DFT results

[HSE06] 2H-WSe2 (P63/mmc), O on Se's site next to a vacancy of Se, 2H polytype, at the measured lattice, charge 0, C3v symmetry: interatomic distance d_O–W from the defect O, averaged over 3 adjacent W atoms = 2.039 Å